Simulation summary

tetragonal ordered CsAgSe₀.₅Te₀.₅ in No. 99 | mBJ | mean electron mass 0.29 electron masses
rhombohedral manganese hexafluorozirconate in No. 148 | r²SCAN+rVV10 (remark: doubtful) | mean electron mass 1.94 electron masses
rhombohedral PtPbF₆ in No. 148 | hybrid DFT (HSE06) | mean electron mass 0.92 electron masses
monoclinic Ga₃Al₃As₄Sb₂ in No. 8 | HISS+SOC | mean electron mass 0.11 electron masses